First-principles data

[r²SCAN+U] Cu3TaO4 (I23, no. 197): computed minimum direct energy gap = 2.06 eV